{"compound": "β-N4Si3", "space_group": "P6_3/m", "system": "antisite nitrogen on the silicon sublattice, charge -2, C1 symmetry", "method": "HSE06 at r2SCAN's lattice", "remark": "the defect has a further local mode, which wasn't calculated", "mean distance from N to 2 N neighbours (for the defect's N) [Å]": 1.422}